DFT results

- MnAl₂ [Immm]: r²SCAN with the RPA's correction mean energy of a set of vacancies with the RPA's correction 1.73 eV
- L12 FeNi₃: r²SCAN with the RPA's correction mean energy of a set of vacancies with the RPA's correction 1.66 eV